Computed values

Calculations on S substituting for P in zincblende aluminium phosphide (1/16 substitution) with GGA-PBE yield a unit-cell edge length a of 5.495 Å, a ⟨d_NN⟩ (dopant site, 4-fold coordination) of 2.459 Å and a relative variation of the volume per atom of -0.550 %.
Calculations on P substituting for S (next to 3 W) in TaWS2Se2 [P3m1] (1 in 8) with PBE+D3(BJ) yield a unit-cell edge length a of 3.301 Å, a length of lattice vector c of 12.23 Å, a ⟨d_NN⟩ (dopant site, 3-fold coordination) of 2.420 Å and a relative variation of the volume per atom of -0.304 %.
With GGA-PBE, we obtain for trigonal ordered Si0.5Ge0.25Sn0.25 [P3m1] a unit-cell edge length a of 4.114 Å and a length of lattice vector c of 6.795 Å.
Calculations on Ti3MnO8 [P63mc] with GGA-PBE yield a unit-cell edge length a of 5.938 Å and a length of lattice vector c of 8.848 Å.
Calculations on a (001) thin film of zirconium orthosilicate (ZrSiO4) (approximately 8 Å thick) with GGA-PBEsol yield a unit-cell edge length a of 4.740 Å, an average distance from each atom to its closest neighbor of 1.737 Å and a height difference Δz between the highest and lowest atoms of 6.924 Å.
With r2SCAN meta-GGA, we obtain for F substituting for O (site 1 of 2) in Rh2O3(II)-type indium sesquioxide (1/24 substitution) a unit-cell edge length a of 8.027 Å, a lattice parameter b of 5.537 Å, a length of lattice vector c of 5.636 Å, a ⟨d_NN⟩ (dopant site, 4-fold coordination) of 2.343 Å and a relative variation of the volume per atom of 1.472 %.
With r2SCAN meta-GGA, we obtain for B substituting for Si in orthorhombic MgZnSiO4 [Imma] (1/8 substitution) a unit-cell edge length a of 5.754 Å, a lattice parameter b of 5.765 Å, a length of lattice vector c of 8.272 Å, a ⟨d_NN⟩ (dopant site, 6-fold coordination) of 1.853 Å and a relative variation of the volume per atom of 0.123 %.
Calculations on trigonal InGaAlP3 [P3m1] with GGA-PBEsol yield a unit-cell edge length a of 3.957 Å and a length of lattice vector c of 9.696 Å.